DFT results

compound & space group & case & method & result \\
\hline
Sn7Ge3Si4 & P1 & - & r²SCAN & density of states within about 0.4 eV of the Fermi level 0.140 states/eV per atom \\
MoReS2Se2 & Pm & - & LDA & density of states within about 0.2 eV of the Fermi level 0.495 states/eV per atom \\
Nb2AlC MAX phase & P63/mmc & Cd substituting for Al, 1 in 8 & GGA-PBEsol & substitution energy 1.0 eV \\
Pd2NiSn4 & R-3m & - & LDA & density of states within about 0.2 eV of the Fermi level 0.396 states/eV per atom \\